Computed values

Compound & Symmetry & System & Functional & Remark & Result \\
\hline
Al + Sr system (two neutral atoms in free space) & - & lowest electronic state found, relative to the separate atoms & scalar-relativistic LDA & not checked against measurements & V(r = 1.1 Å) 73.77 eV; V(r = 1.2 Å) 50.82 eV; V(r = 1.3 Å) 34.92 eV; V(r = 1.4 Å) 24.16 eV; V(r = 1.5 Å) 16.91 eV; V(r = 1.6 Å) 12.02 eV \\
cubic IrAl & Pm$\bar{3}$m & H atoms randomly occupying interstitial sites, 2.8 per 100 lattice sites & DFT (PBEsol) & - & typical nearest-neighbour H–H separation 5.44 angstrom; typical interatomic distance from hydrogen to the closest aluminum atom 2.11 angstrom; typical interatomic distance from hydrogen to the closest iridium atom 1.71 angstrom; typical nearest-neighbour Al–Al separation 2.95 angstrom; typical interatomic distance from aluminum to the closest iridium atom 2.56 angstrom; typical nearest-neighbour Ir–Ir separation 2.96 angstrom \\
InGaZnO$_{4}$ in a low-density amorphous state at 5.24 g/cm³ & - & O atom (neighbours Ga at 1.89 Å (which has 4 O), Zn at 1.89 Å (2 O), Zn at 1.97 Å (4 O); 3.33 Å from the defect) at an O vacancy (charge +1; the missing O was bonded to 2 In and 1 Zn; nearest metals Zn at 1.9 Å, In at 2.3 Å, In at 2.5 Å, Ga at 3.1 Å and Ga at 3.8 Å) & r2SCAN meta-GGA & not checked against measurements; a learned potential made the glass; this form is never the stable one in HSE06 & contact hyperfine parameter for O-17 -51.9 MHz; principal value of A(¹⁷O) with the smallest magnitude -42.9 MHz; ¹⁷O HFC tensor principal value of intermediate magnitude -44.2 MHz; principal ¹⁷O hyperfine coupling constant of largest magnitude -68.5 MHz \\
gas-phase reaction VCp2 + H2O → VCp(OH) + CpH & - & - & CCSD(T)//PBE0-D3(BJ) & not checked against measurements & ΔrH(298 K) 122.1 kJ/mol \\
the reaction CH3CH2CH3* → CH3CH2CH2* + H* on Si-terminated CoSi2(111) & - & - & rev-vdW-DF2 & not checked against measurements & energy of reaction with all species adsorbed separately -0.09 eV \\
clean TiN(100) surface & - & S atom (bonded to 3 O and C) of intact adsorbed MeSO3H, coverage 0.86 per nm² & r²SCAN ΔSCF on r²SCAN+rVV10 geometries & not checked against measurements; at best metastable, as a reacted form is lower & core-level S 2p3/2 binding-energy shift (relative to S bonded to 3 O and C in gaseous MeSO3H, after adding the adsorbate-free surface's work function) -2.31 eV; initial-state part of the S 2p3/2 shift (relative to S bonded to 3 O and C in gaseous MeSO3H, after adding the adsorbate-free surface's work function) 0.97 eV; final-state (screening) part of the S 2p3/2 shift (relative to S bonded to 3 O and C in gaseous MeSO3H, after adding the adsorbate-free surface's work function) -3.28 eV \\
enol form of acetylacetone adsorbed on the clean RuAl(110) surface & - & coverage 1.00 per nm², intact & rev-vdW-DF2 & - & shortest C(adsorbate)-Ru(surface) bond length 2.17 angstrom \\
Sr + Au system (two neutral atoms in free space) & - & lowest electronic state found, spin-unrestricted & scalar-relativistic r²SCAN & - & net unpaired electron count at an internuclear distance of 1.4 Å 1; net unpaired electron count at an internuclear distance of 1.5 Å 1; net unpaired electron count at an internuclear distance of 1.6 Å 1; net unpaired electron count at an internuclear distance of 1.8 Å 1; net unpaired electron count at an internuclear distance of 2 Å 1; net unpaired electron count at an internuclear distance of 2.2 Å 1 \\
amorphous InGaZnO_x (In/Ga/Zn molar ratio 3/1/2) & - & O atom (bonded to 3 In and 1 Zn; 3.88 Å from the defect) at an O vacancy holding two H (charge +2; as one H on metal and a hydroxyl; the missing O was bonded to 2 In and 1 Ga; nearest metals Ga at 1.8 Å, In at 2.2 Å, In at 2.4 Å, Ga at 3.4 Å and Zn at 3.5 Å) & HSE06 on r²SCAN geometries & such values missed their lab check; a learned potential made the glass & ¹⁷O quadrupolar coupling constant C_Q -2.62 MHz \\
bare Mo(110) & - & reaction BuPO3H2 → PC4H11O2* + O* (BuPO3H2 = butylphosphonic acid), 1.12 nm² cell & r²SCAN+rVV10 & not checked against measurements & reaction energy from the separated reactants to the adsorbed products, with the surface annealed -3.51 eV \\
gas-phase reaction TeHPh → TeH + Ph & - & - & a collision-limit estimate on CCSD(T)//PBE0-D3(BJ) & not checked against measurements; spin-orbit coupling is treated only roughly & log10 of an upper bound on the high-pressure rate constant in s⁻¹ at 200 °C -12.0; log10 of an upper bound on the high-pressure rate constant in s⁻¹ at 300 °C -6.9; log10 of an upper bound on the high-pressure rate constant in s⁻¹ at 400 °C -3.3 \\
NiAs-type CuSn & - & (0001) top surface, current along [11-20], single crystal with fully diffuse surfaces & r²SCAN + a Boltzmann size-effect model & not checked against measurements; its bulk resistivity comes from a calculation that missed its lab check & square-wire resistivity at 295 K and 5 nm linewidth 24.8 uOhm cm; square-wire resistivity at 295 K and 10 nm linewidth 15.0 uOhm cm; square-wire resistivity at 295 K and 20 nm linewidth 10.0 uOhm cm \\
reaction CH$_{3}$C(O)OOH + GeH$_{2}$(OH)(SnH$_{3}$) → CH$_{3}$COOH + GeH$_{2}$(OH)(OSnH$_{3}$) in aqueous solution & - & undissociated molecules at 1 mol/L in pure water, no explicit solvent & ωB97M-V/SMD//B3LYP-D4 & checked against only a few measurements & reaction free energy at 25 °C -361.9 kJ/mol; electronic reaction energy ΔE -366.1 kJ/mol \\
amorphous InGaZnO_x (In/Ga/Zn molar ratio 2/2/1) & - & In atom (bonded to 5 O and 1 H; to 5 O without the defect; 1.86 Å from the defect) at interstitial H (charge -1; as H on metal; nearest metals Ga at 1.8 Å, In at 1.9 Å, Ga at 2.8 Å, In at 3.1 Å and In at 3.3 Å) & HSE06 on r²SCAN geometries & such values missed their lab check, which had only other elements; a learned potential made the glass; usually not the lowest form at this charge & QCC C_Q for In-115 -242 MHz \\
Co at the Σ13 symmetric tilt grain boundary of fcc Cu with boundary plane (431) and tilt axis [$\bar{1}$11] & - & substituting for Cu 2.8 Å from the boundary plane, one solute atom per 0.98 nm² & r2SCAN meta-GGA & this method missed its lab check & ΔE$_{seg}$ (bulk Cu substitutional reference, negative = exothermic segregation) 0.01 eV \\
zincblende AlP & - & Ru at an interstitial site ($\mathrm{Ru_{i}}$), in the growth that favours it most, with chemical potentials relative to the elements of -0.7 eV for Ru & r²SCAN with HSE06 band edges & a lower state may be missing; not checked against measurements & defect formation energy at the valence band maximum (q = +2) 0.64 eV; defect formation energy at the valence band maximum (q = +1) 1.57 eV; defect formation energy at the valence band maximum (q = 0) 3.02 eV; defect formation energy at the valence band maximum (q = -1) 5.15 eV; defect formation energy at the valence band maximum (q = -2) 7.23 eV; midgap formation energy 2.72 eV \\
loss of one H atom from adsorbed CH$_{3}$CH to the Co(0001) surface, leaving CH$_{2}$CH* and H* & - & - & r²SCAN+rVV10//rev-vdW-DF2 & not checked against measurements & energy of reaction with all species adsorbed separately -0.24 eV \\
CH2C(O)CHC(CH)O adsorbed on Rh(111) precovered with 3.0 I per nm² & - & 1.01 nm² cell & rev-vdW-DF2 & this method missed its lab check on clean surfaces & formation energy (gas-phase references: CH$_{4}$, H$_{2}$O, H$_{2}$) 5.65 eV; ΔE$_{ads}$ relative to the clean surface (positive = weaker adsorption) 0.11 eV \\
TaN(001)–amorphous Al$_{2}$O$_{3}$–TaN(001) junction with O added at an areal density of 4.8 nm⁻² & - & mean line of the regular N atoms inside the electrode in a stack & r²SCAN ΔSCF & one small model of the interface; the stack has a lower, rebuilt form & N 1s CEBE (zero at E$_{F}$, scale calibrated to one measured line) 398.15 eV \\
gas-phase dissociative electron attachment e⁻ + GeMe3(vinyl) → GeMe2(vinyl)⁻ + CH3 & - & - & ωB97M-V//ωB97X-D3(BJ) & not checked against measurements & minimum energy thermochemically required for the reaction at 0 K 2.04 eV \\
Ti & P63/mmc & Pt on Ti's site at the I2 stacking fault on (0001) & r2SCAN meta-GGA & this method probably overstates the magnetism & local magnetic moment on Pt in the site adjacent to the fault plane 0.00 μ_B \\
amorphous Ga-Zn-O with Ga:Zn = 1:2 & - & O atom (of a hydroxyl; neighbours Zn at 2.03 Å (which has 4 O), Zn at 2.12 Å (4 O), Zn at 2.13 Å (4 O); H at 0.972 Å; 0.97 Å from the defect) at interstitial H (charge +1; as a hydroxyl; nearest metals Zn at 2.5 Å, Zn at 2.5 Å, Zn at 2.5 Å, Zn at 2.9 Å and Ga at 2.9 Å) & r²SCAN ΔSCF & a learned potential made the glass; without the cell's charged background, about 0.2 eV higher per unit of positive charge & core-electron binding energy shift ΔCEBE of O 1s from the O mean in the defect-free film 1.64 eV \\
α-cristobalite SiO$_{2}$(101) with 4.9 Q³ silanols/nm² & - & O atom (in Cl3H2Hf2O3; bonded to H and 2 Hf) of the adsorbed product of the step Hf-O-H* + HfCl4 → Hf-O-HfCl3* + HCl (earlier: HfCl4 binds at O-H and loses Cl as HCl, then H2O replaces the grafted group's Cl with OH, releasing HCl (three times)), coverage 0.61 per nm² & HSE06 ΔSCF on r²SCAN+rVV10 geometries & its lab check passed, but had no case like this; the product may have lower forms & O 1s XPS peak position on a binding-energy scale zeroed at the adsorbate-free surface's vacuum level and calibrated with one measured line 538.56 eV; XPS chemical shift of O 1s from the substrate component 0.61 eV \\
BHOC(CF3)(CHC(CF3)(O)) adsorbed on Ir(111) & - & - & rev-vdW-DF2 & some starts fell apart, so it may be short-lived & net Bader charge of the adsorbate -0.46 e; adsorption-induced work function change at a coverage of one adsorbate per 1.61 nm² 0.21 eV; highest harmonic vibrational frequency of the adsorbate 3020 cm-1 \\
clean Si(100)-p(2×2) with buckled dimers & - & band of the Si-Si stretch of Si bonded to three C and Si (mixed with the motion of the slab's own bonds; one mode per cell) at the reacting site after the step SiMe3Cl → SiMe3* + Cl*, 1.2 nm² cell & DFT (PBEsol) & not checked against measurements; the product may have lower forms; rough, from few k-points & infrared intensity per cell, sum of the two in-plane polarizations 13 km/mol \\
NH2 adsorbed on bare θ-TaN(0001), ending in Ta & - & coverage 1.12 per nm², reacted: split into NH (on Ta) and H (on Ta), 1 N-H bond opened & vdW-DF2 & the same calculation in r2SCAN+rVV10 missed its lab check; the surface is metastable, as it has a lower form; other products may be lower & reactive chemisorption energy, gas-phase reference (negative = exothermic) -5.76 eV \\
clean AlN(10$\bar{1}$0) surface & - & C atom (in CH3AlCl; bonded to 3 H and Al) of reacted AlMe2Cl (split into CH3AlCl (on Al and N) and CH3 (on Al)), coverage 1.08 per nm² & r²SCAN+rVV10 & other products may be lower & d(C–H) 1.09 angstrom; d(C–Al) 1.94 angstrom; Δz above the uppermost heavy atom of the adsorbate-free surface 3.1 angstrom \\
aqueous cleavage of the Al-O bond of Al(OH)2(H2O)-OSi(OH)3 (a cluster model of a silicate of Al) by two HF & - & 3 further explicit waters, etchant at 1 mol/L, its parts already together, a path on which the metal first binds the new group & LC-ωPBE-D3(BJ)/SMD//B3LYP-D4 & this method missed its lab check; includes the metal's uptake of water; the metal may hold too few waters; forms with a further bridge, which can be much lower, were left out & relative Gibbs energy of the pre-reactive complex (25 °C, separated reactants as zero) -25.3 kJ/mol; ΔG‡(TS1) vs. separated reactants (Al–F formation + H transfer, 25 °C) 2.1 kJ/mol; ΔG for forming the first intermediate, with the bond unbroken and a new non-water ligand on the metal, from the separate reactants at 25 °C -61.5 kJ/mol; Gibbs free energy change ΔG on going from the separated reactants to the second TS (Al–F bond formation) at 25 °C -26.8 kJ/mol; relative Gibbs energy ΔG of INT2 (bond uncleaved, incoming non-water group bound to the metal, 25 °C, separated reactants as zero) -87.0 kJ/mol; TS3 Gibbs energy vs. free reactants (2 H transfers, 25 °C) -50.4 kJ/mol \\
Sc2Ni & Fd-3m & r2SCAN structure & HSE06 hybrid DFT & - & ballistic-limit conductance per cross-sectional area, current crossing the (001) plane 0.282 ×10¹⁵ S/m²; ballistic-limit conductance per cross-sectional area, current crossing the (110) plane 0.291 ×10¹⁵ S/m²; ballistic-limit conductance per cross-sectional area, current crossing the (111) plane 0.290 ×10¹⁵ S/m² \\
elementary step CCC* → C2* + C* on NiAl(110) with mixed Al/Ni termination & - & - & optB88-vdW//rev-vdW-DF2 & not checked against measurements & energy of reaction with all species adsorbed separately -0.40 eV \\
gas-phase reaction GeMe3(CH2Ph) → GeMe3 + CH2Ph & - & - & a collision-limit estimate on r²SCAN-D4//PBE0-D3(BJ) & not checked against measurements & log10 of an upper bound on the high-pressure rate constant in s⁻¹ at 200 °C -9.1; log10 of an upper bound on the high-pressure rate constant in s⁻¹ at 300 °C -4.0; log10 of an upper bound on the high-pressure rate constant in s⁻¹ at 400 °C -0.5 \\
InGaZnO$_{4}$ (space group R3m) doped with 3.1×10²¹ cm⁻³ Ta on 25% of the In sites & - & crystal with Ga and Zn in separate layers, periodic array of neutral dopants, at the undoped r2SCAN lattice, no spin-orbit coupling & HSE06 on r²SCAN geometries & not checked against measurements & mean energy of the second-lowest majority-spin Ta d level in the conduction band (above the valence band edge) 5.36 eV; bottom of the second-lowest majority-spin Ta d level in the conduction band (above the valence band edge) 5.01 eV; top of the second-lowest majority-spin Ta d level in the conduction band (above the valence band edge) 5.59 eV; filling of the second-lowest majority-spin Ta d level in the conduction band 0.0 %; share on Ta of the second-lowest majority-spin Ta d level in the conduction band 65 % \\